Relaxed structures from a DFT study of these cases:
- a regular As-As bond with added 2 H near the interface of Al2O3 on As-terminated GaAs(001)
- a regular As-As bond near the interface of Al2O3 on As-terminated GaAs(001)

They can include metastable forms and reference structures, such as a clean host or a free molecule. Learned potentials proposed many of the starting structures, and made any amorphous part.

A periodic cell (Al56As56Ga48H6O78), relaxed in r2SCAN:
244
Lattice="11.3358 0 0 0 11.3358 0 -0.0883 -0.3394 31.3893" pbc="T T T"
As 9.627 3.468 0.052
As 3.638 3.527 0.271
As 1.122 6.532 0.272
As 7.538 7.3 0.316
As 0.874 0.4 0.384
H 0.055 5.475 0.51
As 10.325 10.021 0.554
As 4.855 10.15 0.742
As 6.564 0.586 0.924
Ga 8.575 5.276 1.408
Ga 11.163 2.516 1.631
Ga 2.703 5.269 1.698
Ga 5.379 2.675 1.765
Ga 0.037 8.065 1.821
Ga 5.897 8.173 1.882
Ga 2.756 11.015 1.896
Ga 8.577 10.937 2.083
As 7.073 3.966 3.017
As 4.237 6.734 3.055
As 9.84 6.674 3.131
As 1.318 3.846 3.161
As 4.125 1.16 3.296
As 9.937 1.157 3.301
As 1.44 9.481 3.262
As 7.146 9.532 3.455
Ga 5.649 5.323 4.51
Ga 8.412 2.565 4.59
Ga 11.273 5.289 4.571
Ga 2.87 8.063 4.627
Ga 0.001 10.969 4.645
Ga 2.71 2.539 4.695
Ga 8.548 8.039 4.728
Ga 5.61 11.029 4.673
As 7.055 1.108 6.04
As 4.226 3.944 6.011
As 9.856 3.918 6.041
As 1.399 6.673 6.012
As 4.222 9.547 6.046
As 1.37 1.052 6.094
As 7.028 6.676 6.058
As 9.938 9.541 6.068
Ga 5.622 2.512 7.442
Ga 0.023 8.117 7.45
Ga 8.482 10.982 7.446
Ga 11.263 2.476 7.47
Ga 2.811 5.308 7.476
Ga 8.454 5.296 7.487
Ga 5.647 8.142 7.469
Ga 2.811 10.963 7.476
As 4.234 1.067 8.858
As 9.874 1.053 8.902
As 1.377 3.879 8.881
As 7.039 3.882 8.893
As 4.222 6.736 8.896
As 9.903 6.728 8.855
As 1.408 9.53 8.881
As 7.071 9.564 8.876
Ga 2.801 2.451 10.291
Ga 8.442 2.469 10.32
Ga 5.644 5.314 10.304
Ga 11.291 5.309 10.293
Ga 2.81 8.141 10.33
Ga 8.502 8.137 10.288
Ga -0.019 10.939 10.281
Ga 5.658 11.005 10.289
As 1.4 1.004 11.695
As 4.22 3.886 11.694
As 9.841 3.924 11.71
As 1.375 6.71 11.727
As 7.093 6.713 11.712
As 9.905 9.543 11.719
As 4.235 9.595 11.701
As 7.053 1.056 11.761
Ga 11.254 2.43 13.014
Ga 2.789 5.266 13.121
Ga 5.693 8.189 13.058
Ga 5.631 2.515 13.155
Ga 8.45 5.31 13.233
Ga 11.29 8.111 13.159
Ga 2.838 10.976 13.181
Ga 8.513 10.968 13.153
As 1.358 3.754 14.432
As 4.306 6.724 14.43
As 9.925 1.077 14.518
As 7.117 9.5 14.539
As 4.241 1.115 14.596
As 1.408 9.503 14.568
As 7.019 3.873 14.669
As 9.912 6.713 14.658
Ga 11.214 5.026 15.894
Ga 2.871 8.025 15.874
Ga 0.053 11.015 15.946
Ga 5.806 11.053 15.874
Ga 2.749 2.496 16.044
Ga 5.487 5.287 16.024
Ga 8.507 2.428 16.052
Ga 8.541 8.192 16.116
As 1.918 6.008 17.017
H 3.064 10.759 16.963
As 4.153 9.735 17.153
As 9.548 10.108 17.156
As 1.365 1.027 17.526
As 7.068 1.004 17.541
As 9.981 3.698 17.479
As 3.717 4.324 17.456
As 6.975 6.755 17.516
H 0.281 2.09 17.66
H 5.931 2.057 17.678
H 1.476 6.336 18.427
Al 8.615 5.292 18.607
Al 10.047 9.842 19.419
Al 4.287 10.225 19.527
O 9.716 6.145 19.687
Al 6.405 7.407 19.771
O 10.928 8.335 19.967
O 5.31 0.293 20.078
O 5.103 8.737 20.147
O 8.421 10.145 20.131
O 2.581 10.338 20.073
O 8.152 4.382 20.165
O 2.26 7.511 20.24
Al 7.28 0.139 20.283
Al 1.465 0.61 20.333
O 2.729 2.024 20.255
O 5.474 3.248 20.418
Al 1.216 9.097 20.38
O 0.065 10.668 20.408
O 5.143 6.248 20.468
O 8.252 1.624 20.555
Al 4.438 1.796 20.568
O 0.249 1.998 20.609
O 0.35 4.659 20.608
Al 3.957 7.534 20.749
Al 7.238 3.087 20.819
O 2.838 4.711 20.81
Al 1.541 5.938 20.781
O 7.767 7.758 20.819
Al 1.53 3.294 20.936
Al 9.877 4.78 20.907
Al 9.612 7.441 20.932
Al 4.588 4.692 21.134
Al 9.979 1.686 21.282
Al 7.89 9.258 21.873
O 9.68 3.294 22.059
O 7.211 10.94 22.117
O 1.769 0.629 22.242
O 9.751 6.07 22.171
O 9.632 8.928 22.154
O 1.104 9.089 22.158
O 4.398 1.694 22.339
Al 10.965 10.157 22.371
O 10.148 0.428 22.492
O 1.316 6.389 22.506
O 3.771 7.693 22.479
O 7.003 2.915 22.595
O 1.478 3.456 22.875
O 4.84 4.524 22.852
O 4.131 10.237 22.909
Al 3.389 0.386 22.997
Al 2.074 7.925 23.024
O 6.691 8.546 23.177
Al 4.945 8.819 23.266
Al 5.439 2.608 23.444
Al 8.564 3.078 23.416
Al 1.337 1.801 23.54
Al 1.307 5.07 23.693
Al 7.516 0.239 23.75
Al 9.539 5.947 23.894
O 8.638 1.563 24.232
O 11.229 10.362 24.18
O 6.012 0.945 24.363
O 8.491 4.525 24.366
Al 10.053 0.426 24.523
O 2.726 1.123 24.477
O 8.754 7.402 24.456
O -0.034 1.824 24.595
Al 4.597 5.062 24.584
O 11.1 5.377 24.645
O 2.756 5.612 24.584
O 8.666 10.427 24.555
O 2.058 8.494 24.68
Al 6.738 7.677 24.822
O 4.943 3.323 24.948
O 4.931 8.255 24.941
O 6.283 5.942 25.019
Al 9.116 8.899 25.338
Al 0.781 9.541 25.4
Al 7.5 4.904 25.838
Al 3.487 9.009 25.81
O 4.247 10.605 25.932
Al 5.612 0.371 25.996
Al 2.854 0.556 26.172
O 7.573 8.529 26.265
O 10.729 8.766 26.284
Al -0.012 2.003 26.374
Al 2.73 6.039 26.374
O 1.913 10.359 26.406
O 10.314 0.529 26.494
O 4.148 5.047 26.483
Al 10.823 5.128 26.477
O 8.994 5.631 26.611
Al 4.728 3.393 26.725
O 4.458 1.52 26.834
O 1.711 1.885 26.811
O 6.989 0.06 26.927
O 10.618 3.476 26.96
O 6.557 3.839 26.957
O 1.136 5.622 26.962
O 3.171 7.687 26.968
Al 7.712 8.405 27.992
Al 11.119 8.691 28.104
Al 10.336 0.328 28.265
O 3.76 3.158 28.42
Al 8.837 5.662 28.392
O 7.421 6.74 28.492
Al 6.944 0.139 28.645
Al 1.726 2.368 28.561
O 9.409 8.605 28.616
Al 4.444 1.4 28.744
O 11.208 1.78 28.729
Al 6.817 3.574 28.732
O 10.552 5.518 28.677
O 1.043 7.627 28.681
O 0.194 10.349 28.661
Al 2.964 7.713 28.762
O 8.486 4.024 28.877
Al 1.048 5.745 28.904
O 5.141 -0.238 28.992
O 6.238 1.932 28.986
O 8.809 0.022 29.105
O 2.661 0.895 29.064
Al 10.546 3.542 29.076
O 1.07 3.903 29.145
O 2.914 5.903 29.076
O 7.115 9.542 29.227
O 4.846 7.795 29.292
O 5.664 4.861 29.392
O 2.944 9.434 29.376
Al 3.907 4.492 29.633
Al 1.751 10.751 29.554
Al 6.107 6.571 29.743
Al 4.757 9.551 29.742
Al 8.809 9.739 29.953
H 6.852 0.415 30.856

A periodic cell (Al56As56Ga48H6O78, charge +1, net moment 1 μB), relaxed in r2SCAN:
244
Lattice="11.3358 0 0 0 11.3358 0 -0.0883 -0.3394 31.3893" pbc="T T T"
As 9.624 3.466 0.047
As 3.634 3.514 0.272
As 1.115 6.523 0.269
As 7.545 7.31 0.311
As 0.873 0.405 0.38
H 0.052 5.467 0.523
As 10.33 10.024 0.555
As 4.857 10.157 0.74
As 6.568 0.589 0.919
Ga 8.579 5.283 1.397
Ga 11.165 2.521 1.621
Ga 2.707 5.27 1.688
Ga 5.383 2.676 1.757
Ga 0.039 8.071 1.809
Ga 5.9 8.181 1.875
Ga 2.758 11.022 1.887
Ga 8.58 10.942 2.077
As 7.075 3.976 3.002
As 4.239 6.74 3.04
As 9.843 6.682 3.119
As 1.318 3.853 3.15
As 1.442 9.487 3.25
As 4.126 1.167 3.287
As 9.939 1.165 3.291
As 7.148 9.54 3.447
Ga 5.651 5.333 4.49
Ga 8.414 2.576 4.569
Ga 11.276 5.3 4.551
Ga 2.874 8.073 4.607
Ga 0.004 10.978 4.627
Ga 2.712 2.549 4.679
Ga 8.551 8.047 4.711
Ga 5.611 11.039 4.655
As 7.055 1.122 6.019
As 9.858 3.93 6.019
As 4.227 3.957 5.992
As 1.4 6.687 5.993
As 7.029 6.687 6.04
As 4.223 9.559 6.026
As 1.37 1.064 6.076
As 9.939 9.554 6.05
Ga 5.623 2.527 7.415
Ga 11.262 2.492 7.441
Ga 2.813 5.325 7.449
Ga 0.026 8.133 7.423
Ga 5.648 8.157 7.44
Ga 2.813 10.978 7.449
Ga 8.48 10.998 7.417
Ga 8.459 5.308 7.458
As 4.233 1.085 8.835
As 9.903 6.744 8.829
As 7.067 9.582 8.85
As 9.87 1.072 8.873
As 1.376 3.899 8.853
As 7.043 3.899 8.864
As 4.222 6.757 8.869
As 1.409 9.548 8.855
Ga 8.499 8.153 10.246
Ga -0.023 10.962 10.237
Ga 2.8 2.476 10.252
Ga 8.438 2.484 10.287
Ga 5.652 5.34 10.26
Ga 11.296 5.332 10.259
Ga 2.814 8.166 10.297
Ga 5.655 11.022 10.257
As 4.234 3.913 11.648
As 1.393 1.03 11.653
As 7.052 1.07 11.735
As 9.836 3.95 11.674
As 1.383 6.734 11.699
As 7.086 6.744 11.682
As 4.232 9.619 11.682
As 9.902 9.559 11.674
Ga 11.249 2.456 12.961
Ga 5.694 8.22 13.036
Ga 5.622 2.533 13.108
Ga 2.828 5.309 13.07
Ga 11.294 8.146 13.108
Ga 2.825 11.012 13.136
Ga 8.505 10.961 13.107
Ga 8.446 5.338 13.179
As 1.394 3.777 14.35
As 4.303 6.776 14.428
As 9.932 1.073 14.457
As 7.095 9.54 14.534
As 1.382 9.558 14.528
As 4.202 1.166 14.556
As 7 3.915 14.621
As 9.887 6.771 14.607
Ga 0.018 5.178 15.727
Ga 2.859 8.135 15.834
Ga 5.756 11.131 15.828
Ga 8.409 2.335 15.902
Ga 0.044 11.051 15.941
Ga 2.724 2.543 16.025
Ga 5.474 5.311 16.011
Ga 8.539 8.242 16.111
As 1.944 6.096 16.997
As 9.892 3.845 17.161
As 4.297 9.657 17.159
As 9.543 10.15 17.169
As 3.696 4.367 17.447
H 5.401 8.64 17.368
As 1.451 0.987 17.465
As 7.042 1.049 17.512
As 7.048 6.692 17.528
H 5.931 2.134 17.618
H 10.797 2.966 18
H 1.386 6.363 18.376
Al 8.649 5.278 18.674
Al 10.026 9.838 19.438
Al 4.271 10.233 19.526
O 9.76 6.103 19.732
Al 6.405 7.397 19.78
O 10.907 8.327 19.965
O 5.327 0.286 20.088
O 5.094 8.729 20.134
O 8.389 10.115 20.141
O 2.566 10.33 20.069
O 8.23 4.293 20.151
O 2.25 7.484 20.239
O 2.731 1.994 20.264
Al 7.266 0.104 20.375
Al 1.459 0.59 20.379
O 5.489 3.241 20.426
Al 1.201 9.078 20.383
O 0.06 10.657 20.414
O 5.141 6.241 20.472
O 8.256 1.585 20.576
Al 4.445 1.79 20.584
O 0.241 1.983 20.61
O 0.364 4.625 20.615
Al 7.25 3.053 20.835
O 2.85 4.683 20.827
Al 1.555 5.909 20.808
Al 3.949 7.528 20.751
O 7.774 7.72 20.83
Al 1.545 3.266 20.968
Al 9.909 4.753 20.979
Al 9.623 7.423 20.96
Al 4.6 4.685 21.155
Al 9.984 1.655 21.318
Al 7.883 9.214 21.91
O 9.694 3.264 22.096
O 9.754 6.052 22.209
O 9.63 8.904 22.166
O 1.096 9.064 22.161
O 7.216 10.907 22.162
O 1.771 0.621 22.263
O 4.403 1.689 22.35
Al 10.962 10.129 22.405
O 10.15 0.397 22.513
O 1.312 6.364 22.522
O 3.761 7.684 22.48
O 7.014 2.897 22.607
O 1.478 3.439 22.895
O 4.857 4.516 22.866
O 4.147 10.232 22.879
Al 3.4 0.375 23.016
Al 2.067 7.905 23.041
O 6.679 8.514 23.182
Al 4.934 8.807 23.276
Al 5.447 2.595 23.463
Al 8.568 3.054 23.452
Al 1.341 1.786 23.576
Al 1.306 5.054 23.727
Al 7.52 0.214 23.797
Al 9.536 5.931 23.939
O 11.236 10.341 24.202
O 8.643 1.538 24.257
O 6.012 0.934 24.377
O 8.484 4.508 24.386
O 2.735 1.106 24.493
O 8.747 7.393 24.469
Al 10.059 0.402 24.566
O -0.034 1.805 24.621
Al 4.601 5.051 24.604
O 2.761 5.604 24.596
O 8.673 10.4 24.579
O 11.101 5.365 24.673
O 2.057 8.484 24.69
Al 6.728 7.663 24.841
O 4.923 8.246 24.949
O 4.939 3.309 24.96
O 6.28 5.93 25.033
Al 9.112 8.875 25.372
Al 0.782 9.52 25.428
Al 3.483 9.001 25.831
Al 7.493 4.891 25.859
O 4.25 10.595 25.932
Al 5.609 0.364 26.014
Al 2.857 0.545 26.194
O 7.56 8.515 26.281
O 10.727 8.744 26.305
Al -0.015 1.986 26.409
Al 2.738 6.028 26.394
O 1.922 10.34 26.424
O 10.314 0.504 26.508
O 4.155 5.036 26.495
Al 10.824 5.123 26.518
O 8.986 5.627 26.616
Al 4.726 3.379 26.74
O 4.457 1.509 26.847
O 1.715 1.876 26.819
O 6.995 0.054 26.931
O 10.607 3.464 26.972
O 6.552 3.822 26.97
O 1.146 5.604 26.975
O 3.172 7.676 26.981
Al 7.7 8.393 28.008
Al 11.113 8.672 28.13
Al 10.333 0.305 28.283
O 3.752 3.148 28.429
Al 8.832 5.658 28.399
O 7.41 6.726 28.495
Al 1.738 2.363 28.57
O 9.398 8.59 28.629
Al 6.944 0.131 28.651
O 11.209 1.765 28.717
Al 6.817 3.564 28.746
O 10.553 5.516 28.652
O 1.045 7.614 28.694
O 0.194 10.331 28.673
Al 4.444 1.39 28.76
Al 2.965 7.703 28.777
O 8.486 4.02 28.881
Al 1.051 5.734 28.92
O 5.141 -0.248 28.988
O 6.237 1.923 28.996
O 8.804 0.005 29.117
O 2.662 0.884 29.069
Al 10.542 3.526 29.073
O 2.916 5.891 29.085
O 1.062 3.891 29.152
O 7.101 9.531 29.237
O 4.844 7.784 29.3
O 5.664 4.849 29.405
O 2.947 9.425 29.383
Al 3.906 4.482 29.644
Al 1.753 10.739 29.561
Al 4.765 9.542 29.744
Al 6.102 6.559 29.753
Al 8.796 9.721 29.971
H 6.852 0.421 30.851

A periodic cell (Al56As56Ga48H6O78, charge +2), relaxed in r2SCAN:
244
Lattice="11.3358 0 0 0 11.3358 0 -0.0883 -0.3394 31.3893" pbc="T T T"
As 10.123 3.998 0.199
As 3.6 3.527 0.274
As 1.159 6.566 0.278
As 7.514 7.333 0.334
As 0.859 0.402 0.385
H 11.286 5.252 0.373
As 10.312 10.023 0.563
As 4.829 10.155 0.741
As 6.535 0.579 0.928
Ga 8.493 5.402 1.554
Ga 11.272 2.478 1.713
Ga 2.7 5.287 1.696
Ga 5.338 2.668 1.754
Ga 0.038 8.063 1.807
Ga 5.867 8.197 1.896
Ga 2.744 11.022 1.904
Ga 8.554 10.928 2.08
As 7.043 3.956 3.015
As 4.221 6.751 3.061
As 1.352 3.873 3.209
As 9.853 6.72 3.185
As 4.113 1.167 3.306
As 9.902 1.175 3.286
As 1.429 9.487 3.26
As 7.131 9.544 3.466
Ga 5.638 5.35 4.511
Ga 8.405 2.591 4.598
Ga 11.273 5.301 4.597
Ga 2.862 8.082 4.631
Ga -0.002 10.991 4.631
Ga 2.732 2.553 4.727
Ga 5.603 11.047 4.677
Ga 8.541 8.082 4.759
As 7.048 1.13 6.035
As 9.849 3.934 6.043
As 4.239 3.969 6.021
As 1.397 6.697 6.016
As 4.214 9.566 6.041
As 1.361 1.071 6.088
As 7.024 6.694 6.055
As 9.936 9.584 6.072
Ga 5.626 2.534 7.446
Ga 0.018 8.145 7.445
Ga 8.474 11.014 7.447
Ga 11.257 2.494 7.467
Ga 2.81 5.333 7.474
Ga 8.45 5.317 7.483
Ga 5.638 8.163 7.46
Ga 2.803 10.982 7.469
As 4.228 1.089 8.845
As 9.897 6.752 8.84
As 9.865 1.081 8.895
As 1.372 3.904 8.865
As 7.042 3.906 8.886
As 4.218 6.763 8.885
As 1.404 9.553 8.871
As 7.059 9.587 8.861
Ga 2.796 2.479 10.27
Ga 8.435 2.49 10.314
Ga 5.646 5.345 10.281
Ga 11.291 5.338 10.276
Ga 2.808 8.17 10.318
Ga 8.49 8.157 10.264
Ga -0.028 10.965 10.258
Ga 5.647 11.026 10.276
As 1.39 1.032 11.662
As 7.047 1.071 11.747
As 4.23 3.915 11.656
As 9.834 3.955 11.689
As 1.38 6.735 11.71
As 7.081 6.747 11.692
As 4.227 9.621 11.693
As 9.896 9.56 11.682
Ga 11.25 2.458 12.981
Ga 5.612 2.533 13.123
Ga 2.824 5.305 13.085
Ga 11.287 8.148 13.12
Ga 5.688 8.221 13.052
Ga 8.503 10.961 13.123
Ga 8.439 5.34 13.195
Ga 2.818 11.016 13.155
As 1.4 3.769 14.364
As 4.296 6.775 14.431
As 9.936 1.067 14.465
As 7.092 9.54 14.539
As 1.374 9.558 14.531
As 4.19 1.171 14.565
As 6.993 3.914 14.625
As 9.886 6.768 14.611
Ga 0.013 5.167 15.732
Ga 2.849 8.134 15.839
Ga 5.745 11.131 15.829
Ga 8.412 2.334 15.905
Ga 5.467 5.311 16.018
Ga 0.071 11.065 15.983
Ga 2.697 2.522 16.079
Ga 8.541 8.237 16.117
As 1.936 6.095 16.999
As 4.291 9.651 17.149
As 9.899 3.827 17.158
As 9.54 10.152 17.158
H 5.395 8.63 17.338
As 1.451 0.983 17.501
As 7.036 1.047 17.505
As 3.691 4.373 17.456
As 7.048 6.685 17.517
H 5.925 2.131 17.61
H 10.831 2.923 17.947
H 1.375 6.371 18.375
Al 8.651 5.269 18.658
Al 10.026 9.838 19.425
Al 4.269 10.229 19.509
O 9.761 6.1 19.711
Al 6.406 7.394 19.768
O 10.91 8.327 19.95
O 5.326 0.279 20.076
O 8.232 4.288 20.136
O 5.097 8.726 20.123
O 8.389 10.11 20.133
O 2.569 10.323 20.064
O 2.254 7.485 20.228
Al 1.457 0.594 20.331
O 2.734 1.999 20.252
Al 7.263 0.099 20.358
O 5.49 3.235 20.413
Al 1.205 9.078 20.369
O 0.054 10.655 20.408
O 5.146 6.237 20.463
O 8.257 1.578 20.565
Al 4.445 1.785 20.568
O 0.241 1.984 20.606
O 0.365 4.626 20.598
Al 3.954 7.524 20.738
Al 7.25 3.047 20.816
O 2.85 4.686 20.814
Al 1.555 5.911 20.787
O 7.775 7.715 20.818
Al 1.546 3.266 20.943
Al 9.624 7.421 20.937
Al 9.911 4.748 20.956
Al 4.599 4.679 21.137
Al 9.984 1.651 21.302
Al 7.886 9.212 21.891
O 9.695 3.262 22.082
O 1.1 9.063 22.149
O 7.211 10.9 22.149
O 1.771 0.615 22.239
O 9.755 6.049 22.184
O 9.633 8.899 22.155
O 4.405 1.678 22.337
Al 10.966 10.128 22.379
O 10.146 0.395 22.507
O 1.315 6.365 22.505
O 3.768 7.675 22.47
O 7.013 2.892 22.591
O 1.482 3.437 22.876
O 4.851 4.5 22.852
O 4.135 10.219 22.905
Al 3.394 0.368 22.996
Al 2.073 7.905 23.022
O 6.686 8.508 23.177
Al 4.94 8.796 23.266
Al 5.446 2.592 23.443
Al 8.566 3.048 23.43
Al 1.342 1.781 23.541
Al 1.314 5.05 23.695
Al 7.515 0.209 23.78
Al 9.534 5.926 23.904
O 8.639 1.536 24.246
O 11.233 10.334 24.186
O 6.01 0.926 24.368
O 8.489 4.502 24.369
Al 10.056 0.396 24.526
O 2.729 1.105 24.478
O 8.752 7.379 24.467
O -0.033 1.802 24.591
Al 4.603 5.042 24.583
O 11.1 5.356 24.645
O 2.764 5.592 24.581
O 8.669 10.398 24.572
O 2.059 8.469 24.68
Al 6.731 7.656 24.831
O 4.928 8.237 24.943
O 4.968 3.309 24.954
O 6.278 5.922 25.023
Al 9.115 8.871 25.355
Al 0.784 9.511 25.405
Al 7.492 4.882 25.832
Al 3.487 8.99 25.815
O 4.246 10.588 25.938
Al 5.609 0.355 25.999
Al 2.853 0.53 26.172
O 7.57 8.498 26.281
O 10.73 8.741 26.295
Al -0.006 1.979 26.36
Al 2.739 6.027 26.366
O 1.912 10.334 26.413
O 10.316 0.516 26.503
O 4.148 5.025 26.489
Al 10.825 5.124 26.464
O 8.984 5.594 26.618
Al 4.734 3.375 26.727
O 4.46 1.505 26.84
O 1.706 1.856 26.822
O 6.992 0.046 26.926
O 10.63 3.462 26.958
O 6.567 3.826 26.974
O 1.139 5.611 26.951
O 3.173 7.67 26.976
Al 7.714 8.377 28.006
Al 11.12 8.677 28.11
Al 10.331 0.315 28.271
O 3.761 3.138 28.43
Al 8.832 5.623 28.395
O 7.433 6.71 28.522
Al 6.943 0.115 28.641
Al 1.743 2.354 28.565
O 9.411 8.595 28.627
Al 4.448 1.38 28.744
Al 6.829 3.548 28.735
O 10.554 5.5 28.651
O 1.04 7.607 28.688
O 0.191 10.338 28.672
O 11.183 1.776 28.756
Al 2.964 7.695 28.771
Al 10.558 3.536 28.949
O 8.523 3.965 28.914
Al 1.056 5.731 28.874
O 5.143 -0.256 28.991
O 6.247 1.912 29.002
O 8.804 0.022 29.124
O 2.663 0.882 29.078
O 1.068 3.892 29.117
O 2.912 5.883 29.082
O 7.116 9.524 29.233
O 4.848 7.776 29.303
O 5.679 4.834 29.414
O 2.942 9.419 29.381
Al 1.753 10.736 29.549
Al 3.911 4.477 29.635
Al 4.756 9.535 29.739
Al 6.103 6.55 29.757
Al 8.809 9.729 29.954
H 6.819 0.4 30.858

A periodic cell (Al56As56Ga48H6O78), relaxed in r2SCAN:
244
Lattice="11.3358 0 0 0 11.3358 0 -0.0883 -0.3394 31.3893" pbc="T T T"
As 9.626 3.471 0.052
As 3.636 3.527 0.27
As 1.121 6.533 0.271
As 7.538 7.307 0.315
As 0.872 0.403 0.381
H 0.054 5.477 0.51
As 10.324 10.024 0.555
As 4.853 10.155 0.74
As 6.563 0.59 0.922
Ga 8.574 5.282 1.407
Ga 11.161 2.522 1.63
Ga 2.703 5.273 1.695
Ga 5.378 2.678 1.762
Ga 0.036 8.07 1.817
Ga 5.895 8.179 1.88
Ga 2.753 11.021 1.893
Ga 8.575 10.941 2.082
As 7.071 3.973 3.012
As 4.234 6.74 3.052
As 9.839 6.681 3.129
As 1.316 3.853 3.158
As 4.122 1.166 3.292
As 9.935 1.163 3.298
As 1.438 9.487 3.258
As 7.143 9.539 3.453
Ga 5.646 5.331 4.505
Ga 8.41 2.573 4.585
Ga 11.271 5.296 4.567
Ga 2.868 8.071 4.623
Ga -0.001 10.976 4.641
Ga 2.708 2.546 4.691
Ga 8.546 8.046 4.725
Ga 5.606 11.037 4.669
As 7.05 1.119 6.034
As 9.852 3.928 6.037
As 4.222 3.954 6.006
As 1.394 6.684 6.008
As 4.217 9.557 6.042
As 1.366 1.062 6.088
As 7.024 6.686 6.053
As 9.934 9.551 6.063
Ga 5.617 2.525 7.437
Ga 0.017 8.128 7.446
Ga 8.476 10.994 7.44
Ga 11.259 2.487 7.464
Ga 2.806 5.32 7.47
Ga 8.45 5.307 7.483
Ga 5.642 8.153 7.462
Ga 2.806 10.975 7.472
As 4.227 1.083 8.853
As 9.866 1.067 8.894
As 1.37 3.894 8.873
As 7.033 3.897 8.888
As 9.895 6.742 8.851
As 4.215 6.751 8.888
As 1.401 9.544 8.875
As 7.063 9.578 8.869
Ga 2.795 2.471 10.284
Ga 8.437 2.484 10.313
Ga 5.637 5.333 10.297
Ga 11.284 5.323 10.287
Ga 2.803 8.158 10.323
Ga 8.491 8.152 10.281
Ga -0.029 10.954 10.273
Ga 5.652 11.021 10.282
As 1.387 1.026 11.681
As 4.216 3.908 11.687
As 9.831 3.942 11.704
As 1.371 6.724 11.719
As 7.08 6.734 11.709
As 4.226 9.614 11.694
As 9.893 9.558 11.711
As 7.05 1.07 11.752
Ga 11.244 2.449 13.007
Ga 5.633 2.536 13.141
Ga 2.789 5.291 13.12
Ga 11.277 8.12 13.144
Ga 5.683 8.213 13.057
Ga 8.436 5.329 13.227
Ga 2.824 11.001 13.162
Ga 8.506 10.98 13.152
As 1.346 3.782 14.419
As 4.285 6.769 14.439
As 9.912 1.099 14.511
As 1.375 9.539 14.537
As 7.089 9.537 14.546
As 4.213 1.159 14.567
As 7.005 3.896 14.667
As 9.894 6.735 14.651
Ga 11.206 5.047 15.885
Ga 2.825 8.096 15.857
Ga 0.045 11.038 15.935
Ga 5.758 11.122 15.853
Ga 8.501 2.447 16.049
Ga 2.743 2.53 16.027
Ga 5.473 5.316 16.022
Ga 8.527 8.215 16.113
As 1.894 6.057 17
As 4.281 9.633 17.155
As 9.543 10.131 17.156
As 3.689 4.366 17.447
H 5.382 8.621 17.354
As 1.483 0.941 17.486
As 7.05 1.028 17.535
As 10.042 3.652 17.468
As 7.041 6.689 17.527
H 0.41 1.993 17.73
H 5.924 2.091 17.688
H 1.436 6.368 18.409
Al 8.675 5.238 18.605
Al 10.043 9.836 19.416
Al 4.273 10.228 19.513
O 9.741 6.12 19.697
Al 6.412 7.389 19.764
O 10.921 8.328 19.961
O 5.309 0.284 20.078
O 5.103 8.731 20.136
O 8.415 10.129 20.131
O 2.58 10.32 20.088
O 8.181 4.351 20.165
O 2.259 7.495 20.241
Al 7.275 0.124 20.291
O 2.731 2.004 20.257
Al 1.475 0.587 20.361
O 5.481 3.24 20.419
Al 1.212 9.08 20.381
O 0.068 10.656 20.41
O 5.144 6.241 20.468
O 8.257 1.604 20.559
Al 4.443 1.789 20.569
O 0.256 1.977 20.613
O 0.36 4.638 20.616
Al 3.959 7.531 20.744
Al 7.246 3.07 20.817
O 2.846 4.692 20.815
Al 1.551 5.919 20.786
O 7.771 7.739 20.817
Al 1.537 3.275 20.942
Al 9.891 4.762 20.925
Al 9.616 7.424 20.931
Al 4.596 4.685 21.136
Al 9.985 1.667 21.287
Al 7.89 9.241 21.872
O 9.694 3.274 22.07
O 7.21 10.924 22.121
O 9.756 6.057 22.18
O 9.631 8.912 22.154
O 1.099 9.071 22.159
O 1.778 0.616 22.256
O 4.404 1.689 22.341
Al 10.961 10.137 22.377
O 10.15 0.41 22.497
O 1.322 6.374 22.509
O 3.773 7.686 22.476
O 7.01 2.904 22.594
O 1.485 3.443 22.883
O 4.85 4.515 22.854
O 4.137 10.229 22.921
Al 3.402 0.38 23.008
Al 2.077 7.913 23.025
O 6.693 8.53 23.174
Al 4.948 8.807 23.266
Al 5.445 2.605 23.444
Al 8.569 3.064 23.421
Al 1.344 1.791 23.551
Al 1.312 5.058 23.699
Al 7.516 0.226 23.754
Al 9.542 5.935 23.902
O 8.641 1.55 24.235
O 11.227 10.345 24.184
O 6.014 0.935 24.365
O 8.495 4.512 24.37
Al 10.055 0.412 24.528
O 2.736 1.118 24.485
O 8.757 7.392 24.459
O -0.03 1.808 24.6
Al 4.604 5.055 24.587
O 2.762 5.603 24.586
O 8.667 10.415 24.558
O 11.105 5.368 24.651
O 2.062 8.484 24.68
Al 6.743 7.667 24.823
O 4.935 8.245 24.941
O 4.95 3.316 24.951
O 6.288 5.933 25.02
Al 9.12 8.888 25.341
Al 0.785 9.527 25.403
Al 7.503 4.893 25.839
Al 3.493 9 25.81
O 4.252 10.596 25.94
Al 5.614 0.365 25.998
Al 2.858 0.548 26.18
O 7.575 8.521 26.266
O 10.732 8.753 26.289
Al -0.012 1.992 26.379
Al 2.736 6.032 26.376
O 1.915 10.351 26.406
O 10.313 0.518 26.499
O 4.155 5.041 26.485
Al 10.827 5.121 26.484
O 8.995 5.624 26.609
Al 4.733 3.386 26.727
O 4.461 1.514 26.837
O 1.712 1.877 26.815
O 6.993 0.057 26.929
O 10.619 3.467 26.961
O 6.56 3.831 26.961
O 1.142 5.613 26.964
O 3.174 7.68 26.969
Al 7.712 8.401 27.993
Al 11.12 8.684 28.108
Al 10.335 0.319 28.27
O 3.764 3.154 28.421
Al 8.838 5.658 28.389
O 7.422 6.735 28.492
Al 6.946 0.135 28.646
Al 1.725 2.361 28.564
O 9.409 8.601 28.618
Al 4.446 1.396 28.746
O 11.208 1.773 28.731
Al 6.819 3.57 28.735
O 10.555 5.515 28.667
O 1.046 7.622 28.681
O 0.196 10.342 28.663
Al 2.966 7.708 28.762
O 8.49 4.021 28.876
Al 1.052 5.74 28.904
O 5.143 -0.241 28.992
O 6.241 1.928 28.989
O 8.808 0.015 29.11
O 2.663 0.891 29.066
Al 10.545 3.537 29.074
O 1.069 3.897 29.146
O 2.916 5.898 29.077
O 7.112 9.536 29.227
O 4.847 7.79 29.293
O 5.668 4.858 29.396
O 2.946 9.43 29.375
Al 3.91 4.489 29.634
Al 1.753 10.745 29.556
Al 6.109 6.568 29.745
Al 4.76 9.548 29.74
Al 8.806 9.731 29.957
H 6.851 0.416 30.854
